According to BEEF-vdW, Co5FeNi12 (space group Cmmm, No. 65) has a density of states within about 0.4 eV of the Fermi energy of 1.075 states/eV per atom, a near-EF spin polarization of -66.79 % and a maximum local spin moment of 2.686 μ_B.
According to HSE06 hybrid DFT, a zinc-for-germanium substitution (9-fold site) in Ge4LaNi6 (space group P-6m2, No. 187) (1 in every 12 substituted) has a density of states within about 0.4 eV of the Fermi energy of 0.413 states/eV per atom.
At the r2SCAN meta-GGA level, Zr3Ni4Si2 (space group P31m) shows a density of states within about 0.4 eV of the Fermi energy of 0.759 states/eV per atom.
At the MGGAC level, AgAuRhY (space group Pmmm, No. 47) (remark: doubtful) shows a density of states within about 0.4 eV of the Fermi energy of 0.251 states/eV per atom.
At the HSEsol level, a neutral vacant copper site (site 2 of 3) in Cu3Zn (space group C2/m, No. 12) (periodic cell with 32 atoms) shows a density of states within about 0.4 eV of the Fermi energy of 0.204 states/eV per atom.
At the MVS level, CNRuV3 (space group C2, No. 5) (remark: doubtful: the average over energy may be far from the value at the Fermi level itself, and can even change the other way) shows a density of states within about 0.4 eV of the Fermi energy of 0.650 states/eV per atom.
At the DFT-LDA level, Al4CuTi (space group I4/mmm, No. 139) shows a density of states within about 0.4 eV of the Fermi energy of 0.814 states/eV per atom.
At the vdW-DF2 level, MnPd10 (space group C2/m, No. 12) shows a density of states within about 0.4 eV of the Fermi energy of 1.433 states/eV per atom, a near-EF spin polarization of 7.01 % and a maximum local spin moment of 3.797 μ_B.
According to HSE06 hybrid DFT, the neutral indium self-interstitial in In2PdZr (space group P4/mmm, No. 123) (periodic cell with 32 atoms) has a density of states within about 0.4 eV of the Fermi energy of 0.357 states/eV per atom.
According to r2SCAN meta-GGA, an indium-for-magnesium substitution in Ba2Mg3Zn (space group R-3m, No. 166) (1 in every 12 substituted) has a density of states within about 0.4 eV of the Fermi energy of 0.830 states/eV per atom.
At the HSE06 hybrid DFT level, La2Pt4Zn3Al (space group P-4m2) shows a density of states within about 0.4 eV of the Fermi energy of 0.465 states/eV per atom.
At the r2SCAN meta-GGA level, FeMn5Ni8Pt2 (space group P-1, No. 2) shows a density of states within about 0.4 eV of the Fermi energy of 0.528 states/eV per atom, a near-EF spin polarization of -39.88 % and a maximum local spin moment of 3.794 μ_B.
According to r2SCAN+rVV10, GaNi2S3 (space group Cc, No. 9) has a density of states within about 0.4 eV of the Fermi energy of 0.758 states/eV per atom.
At the DFT (PBEsol) level, a nickel-for-copper substitution (site 2 of 3) in CoCu5Y6 (space group C2/m, No. 12) (1 in every 10 substituted) shows a density of states within about 0.4 eV of the Fermi energy of 0.719 states/eV per atom.
At the rSCAN level, CoPdSi4 (space group R-3m, No. 166) shows a density of states within about 0.4 eV of the Fermi energy of 0.189 states/eV per atom.
At the HSE06 hybrid DFT level, an indium-for-bismuth substitution in Ba3Bi2O9Sc (space group P-3m1, No. 164) (1 in every 4 substituted) (remark: doubtful: the average over energy may be far from the value at the Fermi level itself, and can even change the other way) shows a density of states within about 0.4 eV of the Fermi energy of 0.007 states/eV per atom.
According to HSE06 hybrid DFT, Pd5Ni (space group R32) has a density of states within about 0.4 eV of the Fermi energy of 0.710 states/eV per atom, a near-EF spin polarization of -67.25 % and a maximum local spin moment of 1.247 μ_B.
At the TM level, AsLaNRu (space group P4/nmm, No. 129) shows a density of states within about 0.4 eV of the Fermi energy of 0.425 states/eV per atom.
According to r2SCAN+D3(BJ), HfN2Sc (space group P63/mmc, No. 194) has a density of states within about 0.4 eV of the Fermi energy of 0.264 states/eV per atom.
According to r2SCAN meta-GGA, Au2Ag (space group I41/amd) has a density of states within about 0.4 eV of the Fermi energy of 0.290 states/eV per atom.
According to optB88-vdW, Ge3Nb5Ti (space group R3, No. 146) has a density of states within about 0.4 eV of the Fermi energy of 0.599 states/eV per atom.
According to r2SCAN meta-GGA, a neutral iridium-on-tantalum antisite defect in Co6IrTa (space group P4/mmm, No. 123) (periodic cell with 32 atoms) has a density of states within about 0.4 eV of the Fermi energy of 0.918 states/eV per atom, a near-EF spin polarization of -47.58 %, a net magnetic moment of the simulation cell (spin only) of 41.62 μ_B and a maximum local spin moment of 1.946 μ_B.
At the DFT (PBEsol) level, a neutral aluminum-on-copper antisite defect (7-fold site) in Al2Cu9Sc (space group C2/m, No. 12) (periodic cell with 36 atoms) shows a density of states within about 0.4 eV of the Fermi energy of 0.448 states/eV per atom.
According to DFT (PBEsol), a neutral molybdenum-on-niobium antisite defect in MoNbO4 (space group I-4m2, No. 119) (periodic cell with 30 atoms) has a density of states within about 0.4 eV of the Fermi energy of 0.299 states/eV per atom.
According to HSE06 hybrid DFT, CuGe2Sc2 (space group C2/m, No. 12) has a density of states within about 0.4 eV of the Fermi energy of 0.435 states/eV per atom.
According to HSE06 hybrid DFT, Ag substituting for Mg (site 3 of 4) in Mg4Pd5Sn6 (space group Cm) (1 in 12) has a density of states within about 0.4 eV of the Fermi energy of 0.333 states/eV per atom.
At the DFT-LDA level, a neutral zirconium-on-molybdenum antisite defect in MoSeTe3Zr (space group P3m1, No. 156) (periodic cell with 24 atoms) shows a density of states within about 0.4 eV of the Fermi energy of 0.617 states/eV per atom.
At the r2SCAN meta-GGA level, MoNbS10Ta3 (space group R3m, No. 160) shows a density of states within about 0.4 eV of the Fermi energy of 0.516 states/eV per atom.
At the DFT (PBEsol) level, AsW (space group Pnma, No. 62) shows a density of states within about 0.4 eV of the Fermi energy of 0.526 states/eV per atom.
According to OFR2, a titanium-for-tungsten substitution in C5HfNb3W (space group R3m, No. 160) (1 in every 4 substituted) has a density of states within about 0.4 eV of the Fermi energy of 0.313 states/eV per atom.
At the TASK level, a neutral aluminum-on-molybdenum antisite defect (next to 9 Al and 3 Pt) in Al9Mo2Pt (space group R3, No. 146) (periodic cell with 48 atoms) (remark: doubtful: the average over energy may be far from the value at the Fermi level itself, and can even change the other way) shows a density of states within about 0.4 eV of the Fermi energy of 0.284 states/eV per atom.
According to r2SCAN meta-GGA, a neutral Au-on-La antisite in La2Au3Zn4Ga (space group P-4m2) (30-atom cell) has a density of states within about 0.4 eV of the Fermi energy of 0.498 states/eV per atom.